Calculated properties

Compound	Symmetry	Case	Functional	Remark	Result
antiperovskite Sc3InN	-	-	hybrid DFT (HSE06)	-	electronic DOS in a window of about ±0.4 eV centered on the Fermi energy 0.381 states/eV per atom
tetragonal TiNi2Al3	P4/mmm, No. 123	point defect Ta_Ti, sublattice concentration 1/4	optB88-vdW	-	electronic DOS in a window of about ±0.4 eV centered on the Fermi energy 0.505 states/eV per atom
Sc2AgAl2	P4/mbm	Cd substituting for Ag, 1 in 6	HSEsol	-	electronic DOS in a window of about ±0.4 eV centered on the Fermi energy 0.501 states/eV per atom
hexagonal Sc3ZnO	P63/m, No. 176	neutral point defect C_i, supercell size: 30 atoms	optB88-vdW	-	electronic DOS in a window of about ±0.4 eV centered on the Fermi energy 0.775 states/eV per atom
Mn5Si3-type Zr5Si3	-	point defect Ga_Si, sublattice concentration 1/12	DFT (LDA)	-	electronic DOS in a window of about ±0.4 eV centered on the Fermi energy 0.539 states/eV per atom
orthorhombic Ti3SiO	Cmcm, No. 63	point defect Ge_Si, sublattice concentration 1/6	DFT (r2SCAN)	-	electronic DOS in a window of about ±0.4 eV centered on the Fermi energy 0.474 states/eV per atom
Mo2CuAl9	P312	neutral Al vacancy (site 3 of 4), 36-atom cell	r2SCAN+SOC	-	electronic DOS in a window of about ±0.4 eV centered on the Fermi energy 0.492 states/eV per atom
orthorhombic MnFe2Co3Ni4	Pmm2, No. 25	-	DFT (LDA)	doubtful	electronic DOS in a window of about ±0.4 eV centered on the Fermi energy 1.341 states/eV per atom; near-EF spin polarization -32.17 %; highest spin magnetic moment among all atomic sites 2.471 μ_B
Fe2MnSnN	P4/mmm	Ga substituting for Sn, 25% Ga	SOGGA	doubtful	electronic DOS in a window of about ±0.4 eV centered on the Fermi energy 1.043 states/eV per atom; near-EF spin polarization -25.61 %; total magnetization of the cell 11.25 μ_B
hexagonal Ti2Sn	P63/mmc, No. 194	point defect Sb_Sn, with 12.5% antimony	hybrid DFT (HSE06)	-	electronic DOS in a window of about ±0.4 eV centered on the Fermi energy 0.572 states/eV per atom
NiB	C2/c	-	DFT (LDA)	-	electronic DOS in a window of about ±0.4 eV centered on the Fermi energy 0.480 states/eV per atom
Ca5Mg4Al	P4/mmm	neutral Al vacancy, 40-atom cell	DFT-PBEsol	-	electronic DOS in a window of about ±0.4 eV centered on the Fermi energy 0.805 states/eV per atom
HfZrAg2	Cmm2	-	hybrid DFT (HSE06)	-	electronic DOS in a window of about ±0.4 eV centered on the Fermi energy 0.435 states/eV per atom
tetragonal CaCuAl	I4/mmm, No. 139	neutral point defect Cu_i, supercell size: 30 atoms	DFT (LDA)	-	electronic DOS in a window of about ±0.4 eV centered on the Fermi energy 0.400 states/eV per atom
tetragonal Nb3WMo4	P4/mmm, No. 123	point defect Ta_Mo (8-fold site), with 25% tantalum	DFT-PBEsol	-	electronic DOS in a window of about ±0.4 eV centered on the Fermi energy 0.696 states/eV per atom
orthorhombic AgCuSbS4	Imma, No. 74	-	DFT-PBEsol	-	electronic DOS in a window of about ±0.4 eV centered on the Fermi energy 0.406 states/eV per atom